First-principles data

- ZnTiO3 (P-1), (100) surface, 9.9 Å film: LDA electron affinity 3.8 eV
- Pt2La2SiGe3 (Amm2, No. 38): PBEsol density of states within about 0.4 eV of the Fermi level 0.388 states/eV per atom, shear modulus (Hill average) 50.21 GPa, Young's modulus (Hill average) 131.2 GPa, highest zone-centre vibration of the computed cell 356.9 cm⁻¹, energy of mixing from LaPtGe2 and LaPtSi2 in the Cmcm structure 25.16 meV/atom, Poisson's ratio (Hill average) 0.306
- MoTi4 (101) (I4/m, No. 87), t_film = 8.7 Å: PET-OMat-S (machine-learned potential) surface energy 2.0 J/m2
- BaNi4Au8 (I4/mmm), neutral O interstitial, 26-atom cell: PBEsol (remark: doubtful: it relaxed to a cell whose proportions differ from the given one's by over 8%) density of states within about 0.4 eV of the Fermi level 0.821 states/eV per atom
- FeCoNi4 (P3m1), Ru substituting for Fe, 25% Ru: OFR2 density of states within about 0.4 eV of the Fermi level 1.275 states/eV per atom, spin polarisation near the Fermi level -57.70 %, net spin moment of the cell 25.1 μB, largest spin moment on one atom 2.470 μB
- La10N2O4Se7S (Cm, No. 8): SevenNet-0 (machine-learned potential) bulk modulus 65 GPa
- RaLi2SiS4 (I-42m, No. 121), neutral sulfur antisite on the silicon site (S_Si), pure-element reservoirs, 32-atom supercell: HSE06 (remark: doubtful: it includes the strain energy of another functional's geometry) defect formation energy 5.6 eV
- Ga4InAs3Sb2 (R3m, No. 160), gallium-site germanium (Ge_Ga) (next to 3 As and 1 Sb), site fraction 1/12: r2SCAN lattice constant a 4.232 Å, lattice constant c 51.42 Å, mean distance from the doped site to its 4 nearest neighbours 2.624 Å, change in volume per atom 0.914 %
- Mn2CoNi3Au2N (Fmm2): OFR2 (remark: doubtful: it includes the strain energy of another functional's geometry) energy of mixing from Mn2Ni4Au2N and Mn2Co4Au2N in the I4/mmm structure 10.05 meV/atom
- Bi4STe5 (P1), Ge substituting for Bi (site 4 of 4), 1 in 12: LDA (remark: doubtful: it includes the strain energy of another functional's geometry) substitution energy 0.5 eV
- RaCa2Sb2 (P-3m1): HISS+SOC theoretical band gap 1.9 eV
- AgMgCsSe2 (C2/m, No. 12), neutral silver antisite on the magnesium site (Ag_Mg), pure-element reservoirs, 30-atom supercell: MACE-MPA-0 (machine-learned potential) defect formation energy 1.9 eV
- PtLa6Se3S2 (P-1, No. 2), neutral platinum antisite on the lanthanum site (Pt_La) (next to 2 Pt, 1 S and 3 Se), periodic cell with 36 atoms: r2SCAN mean outward shift of the defect site's first shell of neighbours 0.074 Å, largest shift of a host atom 0.210 Å
- RuNb7Ta (Imm2, No. 44): r2SCAN energy of formation -0.1 eV/atom
- InN (I4/mmm, No. 139), neutral nitrogen vacancy (V_N), 32-atom supercell at -2.4% equibiaxial strain parallel to (001), In-rich growth conditions: LDA (remark: doubtful: it includes the strain energy of another functional's geometry) defect formation energy 1.8 eV
- GaMnMoC (P-3m1, No. 164), gallium-site cadmium (Cd_Ga), site fraction 1/8: PET-OMat-S (machine-learned potential) substitution energy 1.0 eV